DFT results

According to HSE06 on r²SCAN geometries, an O atom (bonded to 1 In, 1 Ga and 1 Zn; 3.74 Å from the defect) at interstitial H (charge +1; as a hydroxyl; nearest metals Zn at 2.6 Å, In at 2.6 Å, In at 2.7 Å, Zn at 2.9 Å and Zn at 3.1 Å) in amorphous InGaZnO4 of low density (5.24 g/cm³) (remark: such values missed their lab check; a learned potential made the glass) has a quadrupole coupling C_Q of ¹⁷O of 5.79 MHz.